Crystal & Symmetry & Functional & Energy of mixing ΔE_mix (reference states: ThAs and ScAs, both in space group Fm-3m) [meV/atom] \\
\hline
ThScAs2 & P4/mmm & SCAN & 88.36 \\